crystal & space group & case & method & remark & surface energy [J/m²] \\
\hline
MgCdS2 & R3m & (11-20) surface, 6.1 Å film & DFT-PBEsol & - & 0.55 \\
Mn3Ni(100) slab & I4/mmm, tetragonal & film thickness 3.5 Å & DFT-PBEsol & - & 3.11 \\
NaFeP(101) slab & P4/nmm, tetragonal & film thickness 9.8 Å & WC & doubtful: it includes the strain energy of another functional's geometry & 1.62 \\
W2Pt3Pd & Pmm2 & (110) surface, 6.8 Å film & EAM (force field) & - & 1.97 \\